DFT-r2SCAN gives GaYTeO₆ in P-31c a lattice contribution to the thermal conductivity at 300 K, maximized over direction (Boltzmann equation, r2SCAN functional) of 11.62 W/m-K and a lattice thermal conductivity enhancement on isotopic purification at 300 K (r2SCAN) of 0.79 %. HSE06, on the structure from r²SCAN+U predicts that β-VTeO₄ has a high-frequency dielectric constant of 4.24.